Computed values

Crystal, Symmetry, System, Functional, Remark, Result
ZnBeTe2, "I-42d, #122", -, r2SCANh, -, calculated electronic band gap 2.9 eV
Y2Bi4S9, "C2/m, #12", -, r2SCAN+rVV10, -, bulk modulus B_0 34 GPa
Tl3Y5O12, "R-3, #148", -, HSE06, -, enthalpy of formation -2.5 eV atom⁻¹
Hf2Ta4Rh5Ir2Sb7, "P1, #1", (01-1) surface, r²SCAN, may be polar, E_surf 1.8 J/m2
Al8CON6, "Pmn21, #31", -, r²SCAN, -, shear modulus 121 GPa; Young's modulus (Y) 302 GPa
Ca2CrO4, Pbam, -, HSE06, -, enthalpy of formation -2.6 eV atom⁻¹
orthorhombic CaHfO3, "Pnma, #62", (001) surface, the study of adsorption in HSE06+D4 (starting from r2SCAN's structures), -, fluorine adsorption energy E_ads at the HSE06-D4 level 0.39 eV
Sr2CaAlO4F, "P4/mbm, #127", (100) surface, r²SCAN, -, E_surf 1.2 J/m2
GdAgMg8Hg22Te32, "P-42m, #111", -, r2SCAN+rVV10, the magnetic order is undecided, maximum magnetic moment on an individual atom 7.06 μ_B; net magnetization 0.04 T; energy gain of the FM state over the most stable alternative spin configuration 0.0 meV per magnetic atom
ZrCuSiAs-type LaZnAsO, -, -, r2SCAN+rVV10, -, bulk modulus B_0 79 GPa
Pt9Au6B2, "P31m, #157", -, r²SCAN, -, shear modulus 39 GPa; Young's modulus (Y) 111 GPa
Ce2Mo3O12, "C2/c, #15", -, r²SCAN, -, shear modulus 30 GPa; Young's modulus (Y) 76 GPa